DFT results

Q: What does r2SCAN+rVV10//PBE0-D3(BJ) give for the gas-phase reaction cyclo[C(CH2CH3)(SiI3)CHCHCHCH] → EtCp + SiI3 (remark: not checked against measurements)?
A: The reaction enthalpy ΔrH at T = 298 K is 232.0 kJ mol⁻¹.

Q: What does RPBE//PBE0-D3(BJ) give for the gas-phase reaction CH2CHCHCH2 → CH2CHCHCH + H (remark: not checked against measurements)?
A: The reaction enthalpy ΔrH at T = 298 K is 439.9 kJ mol⁻¹.

Task: estimate the PW6B95-D3(BJ)//ωB97X-D3(BJ) result for the gas-phase reaction Ru(C2H5)Cp(CO)2 + cyclo[NHSiH2NHSiH2] → Ru(NHSiH2NHSiH2CH2CH3)Cp(CO)2 (second reactant: a molecular model of a silazane ring of two Si; surface modeled: silicon nitride) (remark: not checked against measurements; a structure keeps a stray imaginary mode).
Answer: enthalpy change of the reaction at 298 K -19.7 kJ mol⁻¹

Task: estimate the r2SCAN-D4//ωB97X-D3(BJ) result for the gas-phase reaction HfCpCl3 + SiF(OH)(OSiH3)2 → Hf(OSiF(OSiH3)2)CpCl2 + HCl (second reactant: a molecular model of a silanol beside a fluoride; surface modeled: silica) (remark: not checked against measurements).
Answer: enthalpy change of the reaction at 298 K -5.5 kJ mol⁻¹

Task: estimate the PBE0-D3(BJ)//ωB97X-D3(BJ) result for the BCl2 + HCl abstraction channel of the gas-phase H + BCl3 reaction.
Answer: enthalpy change of the reaction at 298 K 67.5 kJ mol⁻¹

Q: What does r2SCAN-D4//PBE0-D3(BJ) give for the gas-phase reaction Ga(iPr-amd)3 + H2O → Ga(OH)(iPr-amd)2 + HiPr-amd (iPr-amd: N,N'-diisopropylacetamidinato) (remark: not checked against measurements)?
A: The reaction enthalpy ΔHr at T = 298 K is -5.2 kJ mol⁻¹.

Task: estimate the rev-vdW-DF2//PBE0-D3(BJ) result for the gas-phase reaction WO2F → WO2 + F.
Answer: reaction enthalpy ΔrH at T = 298 K 611.9 kJ mol⁻¹

Task: estimate the ωB97M-V//ωB97X-D3(BJ) result for the gas-phase silylation Ga(CH3)3 + SiH4 → Ga(SiH3)(CH3)2 + CH4 (remark: not checked against measurements).
Answer: enthalpy change of the reaction at 298 K -22.0 kJ mol⁻¹, reaction Gibbs energy ΔrG at 100 °C and 1 bar -26.7 kJ mol⁻¹, reaction Gibbs energy ΔrG at 200 °C and 1 bar -27.9 kJ mol⁻¹, reaction Gibbs energy ΔrG at 300 °C and 1 bar -29.0 kJ mol⁻¹ and reaction Gibbs energy ΔrG at 400 °C and 1 bar -30.0 kJ mol⁻¹

Task: estimate the optB88-vdW//PBE0-D3(BJ) result for the gas-phase reaction AlBrI2 → AlBrI + I (remark: not checked against measurements).
Answer: reaction enthalpy ΔrH at T = 298 K 301.1 kJ mol⁻¹

Q: What does PBE0-D3(BJ)//ωB97X-D3(BJ) give for IrCl(CO)3 + SiH4 → IrH(SiH3)Cl(CO)3 (gas phase, oxidative addition) (remark: the same calculation in ωB97M-V missed its lab check on transition metals' reaction enthalpies)?
A: The enthalpy change of the reaction at 298 K is -55.1 kJ mol⁻¹.

Q: What does r2SCAN-D4//ωB97X-D3(BJ) give for the bimolecular gas-phase exchange NbF5 + SiH(CH3)3 → NbHF4 + SiF(CH3)3 (remark: not checked against measurements)?
A: The enthalpy change of the reaction at 298 K is 16.5 kJ mol⁻¹.

Task: estimate the r2SCAN-D4//PBE0-D3(BJ) result for the gas-phase reaction Ta(N(CH3)2)5 → TaH(N(CH3)2)4 + CH3NCH2 (remark: not checked against measurements).
Answer: reaction enthalpy ΔrH at T = 298 K 161.7 kJ mol⁻¹

Task: estimate the CCSD(T)//PBE0-D3(BJ) result for the gas-phase reaction SiMe3(NMe2) + H2O → SiMe2(NMe2)(OH) + CH4.
Answer: reaction enthalpy ΔHr at T = 298 K -113.5 kJ mol⁻¹

Task: estimate the r2SCAN-D4//PBE0-D3(BJ) result for the gas-phase reaction CH3N(CH3)CH2CHNCH3 → CH3NCHCH2 + N(CH3)2 (remark: not checked against measurements).
Answer: reaction enthalpy ΔrH at T = 298 K 233.8 kJ mol⁻¹

Q: What does r2SCAN-D4//PBE0-D3(BJ) give for the gas-phase reaction TiBr4 + SiH4 → TiHBr3 + SiH3Br (remark: not checked against measurements)?
A: The reaction enthalpy ΔHr at T = 298 K is 107.6 kJ mol⁻¹.

Task: estimate the PBE0-D3(BJ)//ωB97X-D3(BJ) result for the gas-phase reaction Ru(acac)2(CO) + SiH3OH → RuH(OSiH3)(acac)2(CO) (second reactant: a molecular model of a lone silanol, in its smallest model; surface modeled: silica; acac: acetylacetonate) (remark: not checked against measurements; the product's new H bridges the metal and a ligand's carbon; a species has a lower, rearranged form).
Answer: enthalpy change of the reaction at 298 K 88.3 kJ mol⁻¹